Calculated properties

monoclinic YC2 [C2/m], neutral vacancy on the carbon sublattice (next to 1 C), supercell size: 24 atoms / r2SCAN+rVV10 / density of states within about 0.4 eV of the Fermi level 0.166 states/eV per atom
HfNiGe [Pnma], (010) surface, 7.7 Å film / DFT (r2SCAN) / mean distance to the nearest neighbour 2.435 Å / distance between the film's outermost nuclei 6.209 Å / shortest distance between two atoms 2.328 Å
tetragonal BeAg2SnSe4 [I-42m] / hybrid DFT (HSE06) / computed widest gap near the Fermi level 0.813 eV / computed gap between filled and empty levels 0.813 eV
hexagonal Mg2Cu3Ga [P63/mmc], mercury incorporated on the gallium sublattice, 1/6 substitution / DFT (LDA) / density of states within about 0.4 eV of the Fermi level 0.288 states/eV per atom
(001)-oriented monoclinic Zr2NiCu surface [P21/m], 5.9 Å thick film / DFT-PBEsol / surface energy 2.16 J/m²
orthorhombic ZrTa3C4 [Pmmm], scandium incorporated on the zirconium sublattice, 1/4 substitution / mBEEF / density of states within about 0.4 eV of the Fermi level 0.301 states/eV per atom
(001)-oriented monoclinic CsKO surface [C2/m], 13.5 Å thick film / GAM (remark: doubtful: it includes the strain energy of another functional's geometry) / surface energy 0.12 J/m²
cubic Ti6Ni7Al16 [Fm-3m] / PBEsol+DMFT / largest lasting moment of a d shell in the paramagnet 0.130 μB / largest instantaneous moment of a d shell 1.654 μB
(10-10)-oriented trigonal In2AlAs3 surface [P-3m1], 6.8 Å thick film / MACE-MPA-0 (machine-learned potential) / surface energy 0.25 J/m²
Bi2STeI2, neutral Bi vacancy (next to 3 I, 2 S and 1 Te) in a sheet, 36-atom cell / DFT (r2SCAN) (remark: doubtful) / electron affinity 5.15 eV
orthorhombic Fe2CoNi3 [Cmmm] / EAM (force field) / volume 11.2 Å³ per atom
(110)-oriented monoclinic K3Sb2 surface [C2/c], 12.9 Å thick film / DFT (r2SCAN) / computed band gap 0.00 eV
Hf2Ru [P4/mmm], (110) surface, 6.8 Å film / hybrid DFT (HSE06) / computed band gap 0.00 eV
(010)-oriented monoclinic BaAgBiSe3 surface [P21/m], 6.4 Å thick film / DFT-PBEsol / surface energy 0.57 J/m²
(11-20)-oriented wurtzite MgS surface [P63mc], 14.1 Å thick film / DFT-PBEsol / ionization energy 6.51 eV
(100)-oriented tetragonal LaPtAuSi2 surface [P4/nmm], 8.6 Å thick film / PET-OMat-S (machine-learned potential) / surface energy 1.14 J/m²